Calculated properties

amorphous Ga-Zn mixed oxide with a molar Ga-to-Zn ratio of 1:2, Zn atom (with a share of the trapped electrons; neighbours O at 1.95, 2.00 and 2.07 Å; nearest metal Ga at 2.41 Å; 4.01 Å from the defect) at interstitial H (charge -1; as a hydroxyl; nearest metals Zn at 2.2 Å, Zn at 2.4 Å, Zn at 2.4 Å, Zn at 2.5 Å and Zn at 2.6 Å) | HSE06 on r²SCAN geometries (remark: such values missed their lab check; a learned potential made the glass; metals trap two of the electrons, and in HSE06 such forms are almost never as stable as charge +1; includes a lasting rearrangement of the glass) | quadrupole coupling C_Q of ⁶⁷Zn: -19.2 MHz | field-gradient asymmetry η: 0.28
amorphous mixed oxide of indium, gallium and zinc in the atomic proportions 1:3:6, Zn atom (bonded to 3 O; to 4 O without the defect; 1.70 Å from the defect) at an O vacancy with one H 2.3 Å away (charge -1; as H on metal; the missing O was bonded to 1 Ga and 3 Zn; the metals nearest to the vacant site are Ga at 1.5 Å, Zn at 1.7 Å, Zn at 1.7 Å, Zn at 2.6 Å and In at 3.4 Å) | r2SCAN meta-GGA (remark: such values missed their lab check; a learned potential made the glass; metals trap two of the electrons, and in HSE06 such forms are almost never as stable as charge +1) | quadrupole coupling C_Q of ⁶⁷Zn: 12.8 MHz | field-gradient asymmetry η: 0.71
amorphous Ga-Zn oxide (Ga:Zn = 1:5), Zn atom (bonded to 5 O; 2.71 Å from the defect) at interstitial H (charge +1; as a hydroxyl; nearest metals Ga at 2.4 Å, Zn at 2.4 Å, Zn at 2.5 Å, Ga at 2.6 Å and Zn at 2.7 Å) | r2SCAN meta-GGA (remark: such values missed their lab check; a learned potential made the glass) | quadrupole coupling C_Q of ⁶⁷Zn: -11.4 MHz | field-gradient asymmetry η: 0.30
amorphous Ga-Zn mixed oxide with a molar Ga-to-Zn ratio of 2:1, Zn atom (bonded to 4 O at 1.95 to 2.09 Å), no defects, quench #4 | r2SCAN meta-GGA (remark: such values missed their lab check; a learned potential made the glass) | quadrupole coupling C_Q of ⁶⁷Zn: 13.2 MHz | field-gradient asymmetry η: 0.87
amorphous Ga-Zn mixed oxide with a molar Ga-to-Zn ratio of 1:1, Zn atom (bonded to 4 O; 2.57 Å from the defect) at interstitial H (charge +1; as a hydroxyl; nearest metals Ga at 2.4 Å, Zn at 2.6 Å, Ga at 2.7 Å, Zn at 2.9 Å and Ga at 3.1 Å) | HSE06 on r²SCAN geometries (remark: such values missed their lab check; a learned potential made the glass) | quadrupole coupling C_Q of ⁶⁷Zn: 7.2 MHz
amorphous In-Zn mixed oxide with a molar In-to-Zn ratio of 1:2, Zn atom (bonded to 4 O at 1.91 to 2.01 Å), no defects, quench #5 | HSE06 on r²SCAN geometries (remark: such values missed their lab check; a learned potential made the glass) | quadrupole coupling C_Q of ⁶⁷Zn: -19.7 MHz
amorphous In-Zn oxide (In:Zn = 1:5), Zn atom (bonded to 4 O; to 5 O without the defect; 2.72 Å from the defect) at an O vacancy with one H 3.5 Å away (charge -1; as H on metal; the missing O was bonded to 1 In and 3 Zn; the metals nearest to the vacant site are In at 1.6 Å, Zn at 1.9 Å, Zn at 2.6 Å, Zn at 2.6 Å and Zn at 3.0 Å) | r2SCAN meta-GGA (remark: such values missed their lab check; a learned potential made the glass; metals trap two of the electrons, and in HSE06 such forms are almost never as stable as charge +1; includes a lasting rearrangement of the glass) | quadrupole coupling C_Q of ⁶⁷Zn: -21.1 MHz | field-gradient asymmetry η: 0.65
amorphous In-Zn mixed oxide with a molar In-to-Zn ratio of 1:3, Zn atom (bonded to 4 O at 1.90 to 2.03 Å) (the higher in coupling of 2 such), no defects, quench #7 | HSE06 on r²SCAN geometries (remark: such values missed their lab check; a learned potential made the glass; the sign means little, as η is near 1) | quadrupole coupling C_Q of ⁶⁷Zn: 17.3 MHz